Computed values

Formula	Space group	System	Theory	Remark	Conduction-band effective mass [m_e]
Ca2ScNbO6 (calcium scandium niobium oxide)	Pmm2, no. 25	-	PBE	doubtful	1.04
rocksalt RbH	-	-	LDA	-	0.44
ordered Ga0.2Al0.8P	Cm, no. 8	+2% biaxial strain parallel to (001)	PBEsol	-	0.35
α-NaAlO2	R-3m	-2.4% biaxial strain in the (0001) plane	PBEsol	-	0.40
MgCdZnS3 (magnesium cadmium zinc sulfide)	P3m1, no. 156	-	GLLB-SC	-	0.21
Ba3SrZr2Hf2O12	I4mm	-	PBE	-	0.49
ordered ScIn0.5Ga0.5S3	Cm, no. 8	-2% biaxial strain parallel to (001)	PBEsol	-	0.54
HfZrO4	P-4m2	+2% uniaxial strain along [001]	PBEsol	-	0.88